{"compound": "rutile tin dioxide", "space_group": "P4₂/mnm", "system": "Rh replacing Sn, charge 0, spin 1/2, about D2h symmetry, nucleus: Sn with 6 O at 2.06 to 2.07 Å, 3.18 Å from the atom with the most spin, mean of 2 alike", "method": "HSE06", "remark": "the isotropic part lacks core polarization", "smallest-magnitude principal value of the ¹¹⁹Sn hyperfine tensor [MHz]": 33.2, "principal ¹¹⁹Sn hyperfine coupling constant of intermediate magnitude [MHz]": 34.7, "principal ¹¹⁹Sn hyperfine coupling constant of largest magnitude [MHz]": 35.7}
{"compound": "beta-gallium oxide", "space_group": "C2/m", "system": "Sn replacing Ga adjacent to the O self-interstitial, charge 0, spin 1/2, on the Ga site with 6 O at a mean 2.00 Å, about C1 symmetry, nucleus: Sn with 7 O at 2.04 to 2.20 Å, part of the defect, 2.2 Å from the atom with the most spin", "method": "HSE06", "remark": "this charge is never the stable one; the isotropic part lacks core polarization", "smallest-magnitude principal value of the ¹¹⁹Sn hyperfine tensor [MHz]": 364, "principal ¹¹⁹Sn hyperfine coupling constant of intermediate magnitude [MHz]": 370, "principal ¹¹⁹Sn hyperfine coupling constant of largest magnitude [MHz]": 405}